First-principles data

Ir(111)/1L-MoSSe (S side down) junction by r2SCAN+rVV10 → unrelaxed interfacial cleavage energy 1.36 J/m^2, height of the monolayer above the substrate surface 2.31 Å, work function Φ of the contact 5.63 eV, vacuum level with the sheet relative to that without it -1.27 eV
Pt(111)/1L-ZrSe2 junction by r2SCAN+rVV10 (remark: the sheet didn't stay whole) → unrelaxed interfacial cleavage energy 1.37 J/m^2, height of the monolayer above the substrate surface 2.41 Å, work function Φ of the contact 5.83 eV, vacuum level with the sheet relative to that without it -0.710 eV
monolayer GaSe on Tl(0001) by r2SCAN+rVV10 → unrelaxed interfacial cleavage energy 0.345 J/m^2, height of the monolayer above the substrate surface 3.26 Å, work function Φ of the contact 3.56 eV, vacuum level with the sheet relative to that without it 0.236 eV
Mg(0001)/1L-ZrSe3 junction by r2SCAN+rVV10 (remark: the sheet didn't stay whole) → unrelaxed interfacial cleavage energy 1.28 J/m^2, height of the monolayer above the substrate surface 2.51 Å, work function Φ of the contact 3.86 eV, vacuum level with the sheet relative to that without it 1.03 eV